When rhombohedral HfMnNi4Ga2 in #166 is calculated with r²SCAN, the formation energy is -0.44 eV/atom. When TaAs4O8F in P4mm is calculated with HSE, the formation energy is -1.67 eV/atom. We ran HSE on trigonal LaSmO2Te in #156 and found that its formation energy is -3.04 eV/atom. When orthorhombic ZnMo2O4 in #74 is calculated with r²SCAN+U, the formation energy is -1.83 eV/atom.